Simulation summary

reaction Ru(acac)2* → Ru(acac)* + acac* on Al/Ru-terminated RuAl(110), acac: acetylacetonate by rev-vdW-DF2 (remark: this method puts whole depositions too far uphill) -> reaction energy (each species adsorbed separately) -0.31 eV
CuAl2 in I4/mcm, free-standing 1.12 nm thick (101) film, 18 atomic layers, both faces Al-terminated and cut 0.34 Å above the next Cu layer, with 4.3 Cl atoms/nm² adsorbed in an ordered layer on the top face, 300 K, current along [1-1-1] by RPBE on rescaled r²SCAN geometries (remark: not checked against measurements) -> ballistic conductance per width (Fermi level shifted by -0.2 eV) 7.93 G₀/nm, ballistic conductance per width (Fermi level shifted by -0.1 eV) 7.23 G₀/nm, ballistic conductance per width (Fermi level shifted by +0.1 eV) 6.40 G₀/nm, ballistic conductance per width (Fermi level shifted by +0.2 eV) 6.56 G₀/nm
α-cristobalite SiO2(101) with 4.9 single silanols per nm², band of the symmetric N-C stretch of CH3 bonded to N (mixed with the torsion of OH bonded to Si; Si-O stretch of OH bonded to Si; the lower in wavenumber of 2 such; one mode per cell) at the reacting site after the step O-H* + SiMe2(NMe2)2 → O-SiMe(NMe2)2* + CH4, 1.6 nm² cell by rev-vdW-DF2 (remark: such values missed their lab check in r2SCAN+rVV10; the product may have lower forms) -> harmonic wavenumber 923 cm-1
amorphous Ga-Zn oxide (Ga:Zn = 1:2), O atom (bonded to 4 Zn; 3.94 Å from the defect) at interstitial H (charge +1; as a hydroxyl; nearest metals Ga at 2.4 Å, Zn at 2.4 Å, Zn at 2.5 Å, Zn at 2.9 Å and Zn at 3.0 Å) by HSE06 on r²SCAN geometries (remark: such values missed their lab check; a learned potential made the glass; includes a lasting rearrangement of the glass) -> quadrupole coupling C_Q of ¹⁷O -1.71 MHz
oxygen interstitial near the heterointerface of an amorphous Hf0.5Zr0.5O2 film on amorphous SiO2, depth of 5.8 Å in amorphous Hf0.5Zr0.5O2 from interface 2, 2 O neighbor(s) in charge state +2, 1 Hf and 2 Zr neighbor(s) in charge state -2 by DFT-HSE06 (remark: one site in one model; the defect moves or rebonds away from this site; not converged with the cell's size; its depth differs with its charge; this method missed its lab check) -> effective correlation energy U (charge -1) -1.26 eV
reduction half-reaction of [WOF5]⁻ in aqueous solution, [WOF5]⁻ + H⁺ + e⁻ → [WF5(OH)]⁻ by r²SCAN-D4/SMD//B3LYP-D4 with 12 explicit outer waters (remark: the method's mean absolute error on like measurements is 0.30 V; a species often fell apart among outer waters) -> standard reduction potential vs SHE -0.82 V
GaAs(110) passivated with OH on Ga and H on As, one on each top-layer atom, reaction O-H* + Si2Cl6 → O-Si(SiCl3)Cl2* + HCl (first ligand exchange; SiCl3 = trichlorosilyl), 1.35 nm² surface cell by r²SCAN+rVV10 (remark: this method missed its lab check on barriers; a lower path may exist) -> activation barrier (from the adsorbed state) 0.11 eV, transition-state energy (relative to the separated reactants) -0.45 eV, reverse barrier (from the adsorbed products) 0.65 eV, overall barrier (largest rise from any state to a later one, desorption included) 0.22 eV
bare amorphous InGaZnO4, band of the antisymmetric C-H stretch of CH3 bonded to Al (4 modes per cell) at the reacting site before the step AlMe2* → AlMe* + Me* (earlier: AlMe3 monomer dissociates at its bond to Me), 1.2 nm² cell by DFT-PBEsol (remark: one small patch, and a learned potential made the glass) -> mean length of the stretching bonds 1.107 Å
amorphous 2:1:2 indium-gallium-zinc oxide, O atom (bonded to 2 In and 1 Zn at 1.91 to 2.06 Å), quenched structure 5, no defects by DFT-r2SCAN (remark: such values missed their lab check; a learned potential made the glass) -> quadrupole coupling C_Q of ¹⁷O 4.88 MHz, field-gradient asymmetry η 0.65
substitutional H impurity at a lattice site 5.2 Å beneath the (110) surface of Rh, H displaced to one side of the vacant site, energy includes forming the vacancy by r²SCAN+rVV10 on rescaled rev-vdW-DF2 geometries (remark: the same calculation in rev-vdW-DF2 missed its lab check on pure metals) -> substitution energy (H taken from gaseous ½ H2, Rh returned to solid Rh) 1.55 eV
V single atom on defective free-standing 1H-MoSe2 monolayer with a seven-atom vacancy (1 Mo + its 6 Se neighbours), at the first-order saddle point of the penetration path by r²SCAN+rVV10 (remark: the top is a crossing of two electronic states) -> distance from the sheet's mid-plane 0.58 Å, Bader charge of V 1.17 e, shortest V-Se distance 2.45 Å, shortest V-Mo distance 3.20 Å, deformation energy of the sheet 1.27 eV
wurtzite ZnO, sulfur–vacancy complex (SO–VZn), Cs geometry, charge q = 0 by RPBE at r²SCAN's lattice -> bond length S-O (at the defect) 1.769 Å
Ta5N6 in P6_3/mcm, F at a vacancy trap on the Ta sublattice, energetically preferred Ta site, 2 Ta and 4 N around F, vacancy creation energy counted, F supplied by F2 gas, removed Ta transferred to its elemental reservoir by PBEsol on rescaled r²SCAN geometries (remark: not checked against measurements; the real crystal is probably full of vacancies, unlike this ideal one; a site further from the vacancy may bind it more) -> solution energy (without zero-point energy) 0.67 eV, solution energy (with zero-point energy from r2SCAN) 0.72 eV
monoclinic ZrO2 in P2_1/c, platinum-for-zirconium substitution (PtZr), μ_tot(q = -1) = 1 μB, μ_tot(q = -2) = 0 μB, q = -2 in a metastable atomic configuration by HISS (remark: one charge is never the lowest (negative U); the host also self-traps holes; such values missed their lab check) -> emission width at 0 K (hole capture at charge -2) 0.55 eV
the reaction MoCp(CO)2(NO)* → MoCp(CO)(NO)* + CO* on Mo(321) precovered with 10.8 O per nm², 1.67 nm² cell by harmonic transition-state theory on r²SCAN+rVV10//rev-vdW-DF2 (remark: the same calculation in rev-vdW-DF2 missed its lab check on clean surfaces' barriers; may be too fast, as any rise to the separated fragments isn't counted) -> log10 of the forward rate constant in s⁻¹ (200 °C) 3.0, log10 of the forward rate constant in s⁻¹ (300 °C) 4.7, log10 of the forward rate constant in s⁻¹ (400 °C) 5.9, log10 of the reaction probability per collision from the gas (300 °C, if the layer doesn't block it) 0.0
zircon (ZrSiO4), interstitial hydrogen (H_i), at the lowest point of the migration energy curve by DFT-PBEsol (remark: not checked against measurements) -> lowest principal value of the elastic dipole (positive if it expands the crystal) (charge -1, Fermi level at the valence band top) -1.9 eV, middle principal value of the elastic dipole (positive if it expands the crystal) (charge -1, Fermi level at the valence band top) 4.1 eV, highest principal value of the elastic dipole (positive if it expands the crystal) (charge -1, Fermi level at the valence band top) 12.5 eV